DFT results

With r2SCAN+rVV10, we obtain for a bilayer of H-WSTe (Te-W-S from the bottom) on H-WSTe (S-W-Te from the bottom) midway between AbA BcB and AbA CaC stacking (sites lettered from the bottom, anions in capitals) (remark: not checked against measurements) an energy relative to AbA BcB stacking of 12.33 meV per unit cell and an interlayer spacing between the facing atomic planes of 3.829 Å.

Calculations on WSSe bilayer in the midpoint stacking of AbA BcB and AbA CaC, layers Se-W-S (lower) and S-W-Se (upper) counted from the bottom (under -4% biaxial strain, stacking listed bottom to top, anions in uppercase) with r2SCAN+rVV10 (remark: not checked against measurements) yield an energy relative to AbA BcB stacking of 12.90 meV per unit cell and an interlayer spacing between the facing atomic planes of 3.250 Å.